Relaxed structures from a DFT study of these cases:
- C on O's site with added H near the interface of amorphous HfO2 on amorphous InGaZn4O7
- C on O's site near the interface of amorphous HfO2 on amorphous InGaZn4O7

They can include metastable forms and reference structures, such as a clean host or a free molecule. Learned potentials proposed many of the starting structures, and made any amorphous part.

A periodic cell (CGa11HHf40In11O156Zn44, charge +3, net moment 2 μB), relaxed in r2SCAN:
264
Lattice="11 0 0 0 11 0 0 0 26.5684" pbc="T T T"
O 4.374 8.553 0.135
O 2.931 6.42 0.645
O 10.975 7.073 0.55
In 1.555 2.425 0.825
O 6.759 8.901 0.949
O 9.732 9.447 0.899
Zn 0.191 10.724 1.045
Zn 7.327 7.051 1.057
O 6.198 5.492 1.306
Zn 5.896 1.74 1.43
O 1.291 4.384 1.419
Zn 2.835 8.302 1.423
In 7.985 10.457 1.548
O 5.169 10.92 1.541
O 1.834 9.877 1.649
Zn 4.442 5.972 1.905
O 10.915 1.5 2.015
Zn 10.236 7.923 2.148
Zn 3.339 10.984 2.17
O 7.796 1.36 2.305
O 2.645 1.788 2.499
Zn 5.508 9.118 2.522
O 5.466 3.183 2.621
O 8.943 3.997 2.598
Zn 6.977 4.313 2.649
Ga 9.331 2.228 2.707
O 8.511 7.115 2.724
O 4.238 7.735 2.862
Zn 1.567 5.12 3.103
O 3.494 5.319 3.532
O 7.056 9.896 3.605
Zn 0.981 1.721 3.736
In 3.759 3.137 3.729
O 0.201 6.411 3.691
In 9.212 5.544 3.974
O 10.214 9.077 3.989
O 4.05 10.542 4.061
Zn 8.156 8.451 4.157
Zn 5.857 0.197 4.459
O 9.926 1.726 4.483
O 1.723 3.394 4.511
O 7.253 4.921 4.593
Ga 3.674 6.959 4.553
O 2.214 8.288 4.631
Ga 0.411 7.907 4.804
Zn 9.939 10.799 4.836
O 5.108 2.051 5.01
O 1.228 0.167 5.115
Ga 2.747 9.977 5.128
Zn 6.406 3.408 5.362
Zn 1.121 4.802 5.681
O 5.091 7.424 5.674
O 10.17 4.756 5.795
O 8.337 7.346 5.756
Zn 9.478 2.929 5.964
Zn 6.583 6.188 6.003
O 2.575 5.984 6.05
O 8.846 10.548 6.413
O 5.985 10.908 6.515
O 0.269 7.64 6.613
O 5.39 4.559 6.744
Ga 1.162 0.987 6.755
Zn 4.767 1.488 6.782
O 7.734 2.503 6.767
Zn 5.261 9.013 6.755
O 3.218 9.457 6.945
Zn 8.26 8.846 7.09
Ga 7.592 0.659 7.173
In 9.676 6.314 7.234
Zn 2.118 7.56 7.238
O 2.907 1.186 7.323
O 0.033 2.376 7.255
Zn 3.76 5.256 7.419
O 7.693 5.613 7.825
C 0.42 10.441 7.958
H 10.692 2.074 8.131
O 6.565 8.606 8.181
In 6.64 3.876 8.325
Ga 3.128 10.658 8.435
O 5.328 2.186 8.502
O 9.1 7.9 8.627
O 1.134 9.735 8.641
O 3.298 6.897 8.668
O 2.636 4.178 8.848
O 10.733 5.361 8.782
O 7.788 0.496 9.032
Zn 0.752 3.783 9.023
Zn 3.503 2.507 9.236
In 7.053 6.803 9.428
O 4.404 10.048 9.583
Zn 4.273 8.131 9.756
O 2.512 0.846 9.855
O 5.463 5.176 9.937
O 10.943 2.305 9.962
In 10.088 8.997 10.006
In 6.79 9.812 10
Zn 9.05 1.607 10.116
Zn 6.246 1.727 10.172
O 7.609 3.205 10.223
In 3.275 5.567 10.401
Ga 10.336 6.062 10.412
O 10.356 10.921 10.592
O 0.326 7.56 10.813
O 5.965 8.017 10.785
Ga 0.986 0.721 10.888
O 8.507 6.251 10.881
O 4.304 2.498 11.045
O 6.186 0.28 11.349
Zn 5.516 3.973 11.45
O 8.444 9.206 11.374
In 3.942 0.088 11.51
O 3.547 7.405 11.537
Zn 8.415 4.415 11.576
O 10.554 4.728 11.667
Zn 1.818 8.285 11.94
O 1.854 10.237 11.882
Zn 10.657 2.874 11.974
O 2.462 4.745 12.172
O 9.062 1.691 12.298
Zn 9.289 10.73 12.311
Zn 2.866 2.736 12.404
O 1.113 1.751 12.516
Zn 8.279 7.568 12.489
Ga 5.04 7.909 12.652
O 4.769 9.718 12.912
Zn 0.701 5.504 13.08
Zn 6.415 10.879 13.241
O 5.149 4.158 13.316
O 6.591 7.073 13.301
O 3.902 1.117 13.366
O 8.219 4.174 13.472
O 1.428 7.257 13.554
Zn 1.099 10.855 13.698
O 9.502 6.736 13.809
O 10.226 9.981 13.823
Ga 8.335 2.371 13.946
Zn 3.469 5.044 13.91
Zn 6.575 5.213 13.944
O 6.621 1.718 13.993
Zn 10.738 8.122 14.291
O 7.28 9.566 14.308
O 2.869 3.153 14.395
O 10.926 4.254 14.483
O 4.497 7.708 14.547
Zn 3.984 10.493 14.617
Hf 4.856 2.343 14.757
O 2.263 9.698 14.827
Hf 1.112 2.736 15.14
O 9.448 1.583 15.201
Hf 9.284 5.298 15.265
Hf 2.573 7.674 15.317
O 1.094 0.82 15.445
Hf 8.839 10.296 15.449
Hf 6.549 7.86 15.495
O 2.816 5.683 15.595
O 7.289 5.935 15.603
O 4.738 0.749 16.021
O 0.633 7.863 16.039
O 8.174 3.757 16.119
O 4.98 3.851 16.1
O 8.507 8.352 16.16
O 7.593 0.45 16.547
O 10.369 9.969 16.66
Hf 1.399 10.228 16.849
O 1.763 3.304 16.872
O 5.817 9.136 16.887
O 9.814 5.976 17.044
O 5.382 6.571 17.011
O 2.959 8.729 17.053
Hf 8.746 2.111 17.205
Hf 3.312 4.685 17.316
Hf 6.585 4.739 17.366
Hf 10.214 7.936 17.505
Hf 5.845 0.082 17.659
O 1.897 0.705 18.037
O 10.225 3.489 18.034
Hf 4.481 7.923 18.158
O 10.106 1.002 18.318
O 7.223 2.863 18.275
O 2.992 6.309 18.474
Hf 0.834 2.266 18.583
O 4.901 4.315 18.559
O 0.624 9.169 18.572
O 7.686 5.82 18.698
O 8.855 8.629 18.942
O 4.704 9.896 18.924
O 7.411 0.247 19.026
O 5.085 1.506 19.196
O 2.293 3.841 19.202
Hf 9.553 5.099 19.181
O 0.159 6.637 19.197
Hf 9.255 10.602 19.603
O 5.612 7.432 19.826
Hf 4.177 3.249 20.125
Hf 1.742 5.65 20.189
Hf 7.16 1.992 20.299
Hf 7.654 7.678 20.292
O 8.615 3.599 20.358
Hf 1.102 8.861 20.447
O 0.561 1.992 20.542
O 2.386 10.377 20.604
Hf 4.355 10.983 20.551
O 10.883 4.636 20.782
O 2.62 7.528 20.834
O 8.906 1.106 20.871
O 8.909 6.352 20.957
O 10.806 10.338 21.009
O 5.886 3.407 21.129
O 3.323 1.695 21.156
O 3.503 4.921 21.268
O 8.285 9.502 21.273
O 6.129 0.534 21.454
Hf 9.926 2.729 21.613
Hf 4.682 7.328 21.684
O 4.707 9.415 21.843
Hf 1.572 0.791 21.89
O 10.939 7.894 22.015
O 6.694 7.947 22.167
O 1.351 5.801 22.372
Hf 10.14 5.883 22.519
O 5.739 5.848 22.648
O 7.856 2.527 22.698
Hf 6.574 10.004 22.695
O 1.628 3.026 22.889
Hf 9.909 9.825 22.864
O 10.804 1.077 23.001
Hf 6.501 4.031 23.008
O 1.465 9.671 22.954
O 10.25 3.903 23.249
Hf 2.835 4.478 23.175
O 3.603 7.323 23.391
Hf 1.567 7.63 23.392
O 8.238 5.433 23.483
O 4.577 3.413 23.633
O 8.271 10.829 23.557
O 2.516 0.832 23.729
O 8.874 8.181 23.744
Hf 7.09 7.053 24.095
O 5.695 0.562 24.255
Hf 0.412 2.438 24.539
O 10.979 6.69 24.477
O 6.065 8.87 24.507
Hf 7.729 1.441 24.652
O 2.455 5.626 24.825
O 10.727 9.686 24.784
Hf 4.063 1.799 24.864
Zn 9.056 4.12 24.944
Hf 1.817 10.374 24.95
O 7.121 3.502 24.999
O 9.487 2.045 25.193
O 2.119 8.375 25.239
O 5.598 6.073 25.265
O 2.328 2.892 25.482
Hf 3.899 7.106 25.457
Hf 9.87 8.053 25.626
O 10.904 4.099 25.741
O 3.62 10.974 25.832
O 8.196 6.981 25.897
O 0.836 0.832 26.044
Hf 5.523 10.128 26.075
O 7.247 0.333 26.317
Zn 5.857 4.339 26.273
O 5.012 2.571 26.438
Hf 1.077 5.591 26.363

A periodic cell (CGa11HHf40In11O156Zn44, charge +4, net moment 1 μB), relaxed in r2SCAN:
264
Lattice="11 0 0 0 11 0 0 0 26.5684" pbc="T T T"
O 4.368 8.571 0.16
O 10.982 7.092 0.545
O 2.927 6.446 0.635
In 1.594 2.459 0.763
O 9.723 9.471 0.916
Zn 7.296 7.059 1.03
O 6.741 8.908 0.976
Zn 0.191 10.739 0.996
O 6.179 5.482 1.345
O 1.342 4.402 1.388
Zn 2.788 8.306 1.396
Zn 5.894 1.785 1.483
In 7.968 10.481 1.545
O 5.184 10.953 1.576
O 1.794 9.871 1.69
Zn 4.419 6.016 1.903
O 10.943 1.521 1.98
Zn 10.232 7.95 2.129
O 7.824 1.433 2.212
Zn 3.335 10.945 2.156
O 2.684 1.773 2.416
Zn 5.473 9.12 2.517
Ga 9.367 2.287 2.603
O 9.014 4.078 2.559
Zn 7.085 4.319 2.579
O 8.481 7.141 2.709
O 5.617 3.161 2.892
O 4.184 7.75 2.887
Zn 1.544 5.135 3.094
O 3.505 5.314 3.527
O 0.205 6.49 3.616
O 7.042 9.937 3.604
Zn 1 1.727 3.658
In 3.704 3.127 3.655
In 9.25 5.641 3.968
O 10.195 9.13 4.015
Zn 8.116 8.48 4.127
O 4.011 10.454 4.075
O 1.688 3.431 4.336
O 9.838 1.836 4.429
Zn 5.784 0.159 4.473
Ga 3.643 6.947 4.567
Zn 10.03 10.926 4.743
O 7.47 4.644 4.772
Ga 0.391 7.924 4.785
O 2.191 8.302 4.776
O 4.914 1.925 5.049
O 1.246 0.292 5.119
Zn 6.083 3.403 5.147
Ga 2.708 10.025 5.209
Zn 8.851 3.152 5.499
O 8.384 7.247 5.654
O 5.116 7.34 5.659
Zn 1.147 4.613 5.76
O 10.13 4.705 5.757
O 2.486 5.961 6.028
Zn 6.608 6.094 6.05
O 9.051 10.574 6.387
O 6.067 10.788 6.52
O 0.079 7.672 6.599
Ga 1.276 1.232 6.731
O 5.339 4.486 6.708
Zn 5.363 8.924 6.719
O 7.676 2.361 6.819
H 10.768 3.081 6.829
Zn 9.071 8.754 6.822
Zn 4.91 1.418 6.869
O 3.083 9.479 7.042
O 0.705 2.977 7.053
Ga 7.685 0.517 7.201
Zn 2.015 7.583 7.192
O 3.013 1.205 7.312
In 9.62 6.134 7.277
Zn 3.727 5.259 7.394
O 7.634 5.534 7.812
C 0.064 0.098 7.915
In 6.639 3.748 8.281
O 0.37 9.994 8.291
O 6.154 8.397 8.401
Ga 3.141 10.712 8.465
O 5.36 2.096 8.604
O 3.249 6.876 8.551
O 8.973 7.888 8.555
O 10.698 5.278 8.817
O 2.645 4.165 8.888
O 7.873 0.273 9.032
Zn 0.749 3.673 9.051
Zn 3.518 2.498 9.277
In 6.991 6.725 9.451
Zn 4.374 8.127 9.549
O 4.372 10.092 9.661
O 2.42 0.844 9.795
O 5.436 5.143 9.901
In 9.996 9.011 9.948
Zn 9.118 1.515 9.995
In 6.732 9.749 10.046
O 10.946 2.281 10.067
O 7.682 3.103 10.147
In 3.157 5.656 10.332
Zn 6.228 1.772 10.386
Ga 10.302 6.032 10.435
O 0.283 7.569 10.658
O 10.347 10.883 10.691
Ga 0.964 0.729 10.92
O 8.458 6.189 10.877
O 5.986 7.935 10.943
O 4.322 2.472 11.08
O 3.462 7.533 11.279
O 6.163 0.215 11.421
O 8.417 9.178 11.371
Zn 5.347 4.094 11.478
Zn 8.389 4.314 11.557
In 3.938 10.981 11.619
O 10.55 4.709 11.678
Zn 1.751 8.287 11.846
O 1.877 10.248 11.885
Zn 10.604 2.839 12.026
O 2.512 4.753 12.119
Zn 9.232 10.726 12.339
O 9.019 1.691 12.366
Zn 2.864 2.749 12.412
Zn 8.143 7.557 12.471
O 1.122 1.762 12.565
Ga 4.943 7.849 12.588
Zn 0.768 5.433 13.043
O 4.793 9.639 13.117
O 5.219 4.157 13.344
Zn 6.429 10.845 13.332
O 3.891 1.112 13.403
O 1.244 7.272 13.42
O 8.206 4.185 13.466
O 6.521 7.201 13.503
Zn 1.12 10.858 13.709
O 9.338 6.747 13.841
O 10.269 10.018 13.816
Zn 3.554 5.182 13.932
Ga 8.322 2.396 14.01
Zn 6.596 5.284 13.989
O 3.984 7.093 13.995
O 6.622 1.697 14.052
Zn 10.613 8.122 14.188
O 7.481 9.619 14.334
O 2.909 3.247 14.37
O 10.944 4.244 14.47
Zn 3.948 10.545 14.717
Hf 4.864 2.398 14.756
O 2.26 9.661 14.819
Hf 1.169 2.751 15.121
O 9.486 1.56 15.229
Hf 2.406 7.585 15.217
Hf 9.32 5.3 15.282
O 1.181 0.836 15.458
Hf 8.99 10.404 15.487
Hf 6.817 7.935 15.555
O 2.665 5.656 15.738
O 7.352 5.931 15.671
O 0.505 7.666 15.911
O 4.715 0.818 16.059
O 8.196 3.72 16.073
O 4.978 3.885 16.126
O 8.601 8.396 16.256
O 7.633 0.453 16.583
O 10.517 9.921 16.654
O 5.787 9.185 16.759
O 1.767 3.263 16.889
O 2.966 8.637 16.937
Hf 1.508 10.238 16.863
O 5.419 6.615 16.957
O 9.788 5.939 17.113
Hf 8.757 2.137 17.238
Hf 3.279 4.682 17.358
Hf 6.578 4.762 17.379
Hf 10.322 7.889 17.544
Hf 5.853 0.1 17.634
O 1.953 0.699 18.076
O 10.22 3.47 18.079
Hf 4.47 7.907 18.098
O 10.117 0.961 18.303
O 7.239 2.899 18.291
O 0.801 9.073 18.531
Hf 0.842 2.242 18.584
O 4.916 4.352 18.587
O 3.025 6.321 18.56
O 7.667 5.851 18.743
O 4.689 9.899 18.861
O 7.389 0.253 19.047
O 8.931 8.615 18.964
O 5.1 1.521 19.195
O 2.289 3.841 19.218
Hf 9.544 5.102 19.204
O 0.172 6.621 19.218
Hf 9.222 10.605 19.614
O 5.605 7.455 19.806
Hf 4.186 3.254 20.13
Hf 1.745 5.635 20.233
Hf 7.154 1.998 20.316
Hf 7.657 7.655 20.263
O 8.604 3.607 20.39
O 0.558 1.974 20.538
Hf 1.115 8.86 20.453
Hf 4.363 10.977 20.519
O 2.401 10.37 20.622
O 10.879 4.629 20.802
O 8.906 1.117 20.879
O 2.584 7.512 20.949
O 8.911 6.35 20.98
O 10.796 10.316 20.981
O 3.333 1.69 21.139
O 5.884 3.406 21.152
O 3.495 4.892 21.316
O 8.262 9.505 21.266
O 6.119 0.538 21.465
Hf 9.939 2.734 21.608
Hf 4.692 7.311 21.671
O 4.733 9.402 21.797
Hf 1.594 0.802 21.898
O 10.95 7.875 22.02
O 6.705 7.923 22.158
O 1.343 5.757 22.411
Hf 10.135 5.889 22.543
O 7.853 2.516 22.722
O 5.74 5.842 22.677
Hf 6.587 9.982 22.66
O 1.593 2.968 22.852
Hf 9.931 9.816 22.859
O 10.811 1.049 23.016
Hf 6.498 4.022 23.026
O 1.429 9.677 22.951
Hf 2.808 4.413 23.21
O 10.239 3.89 23.267
O 3.652 7.389 23.405
Hf 1.609 7.614 23.361
O 8.236 5.419 23.519
O 8.274 10.808 23.55
O 2.602 0.799 23.711
O 4.579 3.405 23.662
O 8.893 8.16 23.73
Hf 7.092 7.054 24.089
O 5.689 0.593 24.295
Hf 0.371 2.45 24.528
O 0 6.698 24.486
O 6.065 8.88 24.508
Hf 7.736 1.421 24.636
O 2.477 5.659 24.809
O 10.718 9.712 24.804
Hf 4.078 1.793 24.897
Hf 1.819 10.378 24.925
O 7.093 3.477 25.026
Zn 9.034 4.117 24.969
O 9.475 2.048 25.228
O 2.125 8.392 25.226
O 5.613 6.092 25.302
O 2.32 2.939 25.392
Hf 3.915 7.136 25.45
Hf 9.879 8.059 25.615
O 10.897 4.113 25.754
O 8.197 7.004 25.901
O 3.611 10.99 25.879
O 0.861 0.859 26.028
Hf 5.525 10.135 26.076
O 7.251 0.307 26.304
Zn 5.824 4.351 26.258
Hf 1.079 5.617 26.336
O 4.936 2.62 26.552

A periodic cell (CGa11HHf40In11O156Zn44, charge +2, net moment 1 μB), relaxed in r2SCAN:
264
Lattice="11 0 0 0 11 0 0 0 26.5684" pbc="T T T"
O 4.355 8.56 0.124
O 10.963 7.085 0.533
O 2.929 6.423 0.629
In 1.579 2.434 0.821
O 9.708 9.463 0.882
O 6.722 8.893 0.952
Zn 0.168 10.733 1.022
Zn 7.304 7.04 1.069
O 1.316 4.395 1.4
O 6.188 5.441 1.366
Zn 2.817 8.294 1.422
Zn 5.883 1.753 1.489
O 5.179 10.928 1.541
O 1.818 9.875 1.582
In 7.95 10.446 1.568
Zn 4.421 5.973 1.912
O 10.95 1.503 2.011
Zn 10.186 7.934 2.132
O 7.841 1.412 2.191
Zn 3.329 10.951 2.156
O 2.667 1.762 2.467
O 8.991 4.075 2.549
Zn 5.489 9.099 2.544
Ga 9.367 2.29 2.612
Zn 7.029 4.254 2.67
O 8.447 7.183 2.706
O 5.561 3.078 2.872
O 4.196 7.724 2.857
Zn 1.512 5.104 3.132
O 3.491 5.299 3.526
O 0.174 6.465 3.592
O 7.024 9.908 3.61
In 3.699 3.113 3.729
Zn 0.988 1.713 3.772
In 9.189 5.652 3.975
O 10.218 9.12 3.954
O 3.993 10.442 4.021
Zn 8.155 8.53 4.307
O 9.849 1.833 4.424
O 1.67 3.451 4.351
Zn 5.747 0.123 4.515
Ga 3.629 6.929 4.561
O 7.415 4.509 4.738
Ga 0.407 7.91 4.73
O 2.199 8.292 4.669
Zn 10.038 10.911 4.725
O 4.82 1.896 5.13
O 1.22 0.245 5.18
Ga 2.709 10.01 5.194
Zn 6.109 3.254 5.343
Zn 8.866 3.157 5.502
O 8.387 7.039 5.52
O 5.121 7.291 5.621
Zn 1.102 4.561 5.821
O 10.127 4.688 5.777
O 2.437 5.959 6.038
Zn 6.608 6.042 5.996
O 8.834 10.455 6.164
O 5.979 10.78 6.522
O 0.129 7.711 6.555
O 5.323 4.486 6.735
Zn 5.283 8.884 6.728
O 7.618 2.337 6.76
H 10.694 2.893 6.796
Zn 4.719 1.282 6.946
O 3.267 9.41 6.923
Ga 1.055 0.884 6.995
Ga 7.627 0.466 7.123
O 0.61 2.738 7.066
In 9.563 6.257 7.197
Zn 2.055 7.648 7.219
Zn 9.868 9.231 7.212
Zn 3.701 5.26 7.371
O 2.858 1.064 7.493
O 7.632 5.515 7.796
C 0.329 10.34 8.056
In 6.617 3.754 8.307
O 6.159 8.41 8.392
O 5.341 2.093 8.6
O 3.264 6.861 8.559
O 9.04 7.894 8.565
Ga 2.999 10.542 8.578
O 10.678 5.324 8.739
O 1.329 9.694 8.785
Zn 0.694 3.688 8.938
O 2.613 4.157 8.856
O 7.928 0.26 8.951
Zn 3.511 2.503 9.289
In 7.054 6.777 9.392
Zn 4.423 8.073 9.561
O 4.353 10.018 9.681
Zn 9.127 1.512 9.947
O 5.477 5.221 9.878
In 10.114 9.115 9.903
O 10.964 2.301 10.036
In 6.754 9.784 10
O 2.609 0.929 10.087
O 7.694 3.089 10.149
In 3.144 5.627 10.311
Zn 6.146 1.858 10.442
Ga 10.269 6.064 10.358
O 0.227 7.576 10.737
O 10.363 10.96 10.749
Ga 0.996 0.764 10.934
O 8.439 6.191 10.871
O 6.027 7.966 10.95
O 4.395 2.713 11.083
O 3.478 7.498 11.3
O 8.457 9.217 11.328
O 6.144 0.236 11.384
Zn 5.419 4.281 11.504
Zn 8.404 4.32 11.541
O 10.523 4.734 11.631
In 3.906 10.924 11.608
Zn 1.749 8.265 11.821
O 1.831 10.222 11.945
Zn 10.616 2.858 11.965
O 2.479 4.784 12.125
Zn 9.227 10.744 12.339
O 9.034 1.718 12.382
Zn 2.899 2.767 12.365
Zn 8.156 7.586 12.402
O 1.125 1.822 12.615
Ga 4.963 7.863 12.572
Zn 0.726 5.463 12.996
O 4.797 9.649 13.122
Zn 6.426 10.878 13.283
O 3.929 1.141 13.36
O 5.228 4.23 13.369
O 1.254 7.28 13.449
O 8.212 4.215 13.471
O 6.554 7.245 13.494
Zn 1.11 10.849 13.708
O 9.341 6.77 13.833
O 10.248 10.038 13.844
Zn 3.521 5.217 13.899
O 6.629 1.729 14.033
Ga 8.33 2.418 13.988
Zn 6.617 5.338 13.988
O 4.02 7.121 14.016
Zn 10.614 8.141 14.18
O 7.449 9.674 14.348
O 2.925 3.265 14.353
O 10.944 4.267 14.467
Hf 4.872 2.436 14.725
Zn 3.966 10.592 14.702
O 2.294 9.694 14.837
Hf 1.166 2.743 15.049
O 9.472 1.603 15.243
Hf 2.428 7.614 15.208
Hf 9.315 5.315 15.257
O 1.148 0.835 15.45
Hf 6.808 7.973 15.537
Hf 8.972 10.442 15.489
O 2.645 5.683 15.733
O 7.354 5.975 15.674
O 0.529 7.818 15.932
O 4.723 0.861 16.047
O 8.171 3.767 16.098
O 4.969 3.902 16.129
O 8.591 8.429 16.244
O 7.617 0.496 16.59
O 10.455 9.99 16.722
O 1.756 3.254 16.844
O 5.776 9.212 16.758
Hf 1.471 10.229 16.842
O 5.414 6.637 16.955
O 2.962 8.648 16.955
O 9.811 5.977 17.074
Hf 8.743 2.174 17.24
Hf 3.265 4.673 17.326
Hf 6.57 4.789 17.368
Hf 10.3 7.918 17.54
Hf 5.841 0.125 17.628
O 1.926 0.692 18.057
O 10.224 3.508 18.064
Hf 4.46 7.918 18.098
O 10.094 1.016 18.328
O 7.225 2.92 18.303
O 3.014 6.315 18.541
O 0.785 9.082 18.54
Hf 0.84 2.255 18.558
O 4.904 4.37 18.58
O 7.677 5.872 18.729
O 4.691 9.912 18.867
O 8.914 8.632 18.962
O 7.378 0.268 19.052
O 5.083 1.533 19.188
O 2.283 3.842 19.192
Hf 9.547 5.117 19.194
O 0.158 6.631 19.209
Hf 9.215 10.623 19.606
O 5.6 7.46 19.804
Hf 4.183 3.267 20.115
Hf 1.746 5.652 20.204
Hf 7.154 2.015 20.327
Hf 7.651 7.667 20.265
O 8.61 3.617 20.384
O 0.572 1.994 20.529
Hf 1.112 8.878 20.454
Hf 4.36 10.99 20.521
O 2.396 10.39 20.618
O 10.882 4.639 20.787
O 8.903 1.125 20.883
O 2.591 7.529 20.908
O 8.906 6.361 20.975
O 10.789 10.334 20.978
O 3.334 1.704 21.147
O 5.874 3.422 21.147
O 3.489 4.91 21.288
O 8.256 9.515 21.262
O 6.113 0.547 21.462
Hf 9.949 2.741 21.602
Hf 4.686 7.324 21.669
O 4.719 9.413 21.805
Hf 1.591 0.816 21.899
O 10.936 7.897 22.012
O 6.696 7.932 22.152
O 1.34 5.783 22.388
Hf 10.132 5.893 22.538
O 7.832 2.527 22.704
O 5.73 5.849 22.662
Hf 6.581 9.992 22.666
O 1.606 2.999 22.876
O 1.439 9.687 22.948
Hf 9.921 9.825 22.856
O 10.807 1.075 23
Hf 6.49 4.031 23.03
Hf 2.815 4.453 23.189
O 10.237 3.903 23.251
O 3.624 7.349 23.392
Hf 1.582 7.63 23.368
O 8.227 5.428 23.507
O 8.27 10.827 23.539
O 2.558 0.821 23.728
O 4.567 3.418 23.661
O 8.87 8.181 23.732
Hf 7.083 7.061 24.096
O 5.685 0.595 24.281
Hf 0.387 2.445 24.546
O 10.976 6.706 24.464
O 6.062 8.882 24.489
Hf 7.722 1.42 24.65
O 2.448 5.639 24.812
O 10.717 9.703 24.784
Hf 4.067 1.804 24.903
Hf 1.815 10.38 24.949
O 7.1 3.484 25.02
Zn 9.037 4.118 24.953
O 9.474 2.051 25.204
O 2.116 8.383 25.218
O 5.603 6.079 25.293
O 2.316 2.913 25.455
Hf 3.895 7.112 25.451
Hf 9.86 8.066 25.623
O 10.889 4.115 25.738
O 8.179 7.003 25.901
O 3.611 10.99 25.858
O 0.834 0.852 26.029
Hf 5.521 10.126 26.082
O 7.266 0.281 26.291
Zn 5.853 4.345 26.286
Hf 1.071 5.602 26.362
O 4.971 2.6 26.524
